Computed values

Q: What does r²SCAN give for Ta<sub>4</sub>NbGe<sub>3</sub>(111) [I4/mcm, no. 140]?
A: The surface formation energy is 2.14 J m⁻².